Calculated properties

Crystal  System  Method  Remark  Emission width at 0 K (electron capture at charge 0) [eV]  Emission width at 0 K (hole capture at charge -1) [eV]
silicon  Zn-C pair (Zn_Si–C_Si), total magnetic moment 2 μB for q = 0 and 1 μB for q = -1  DD-r²SCAN  the spin is unsure; such values missed their lab check  0.15  0.11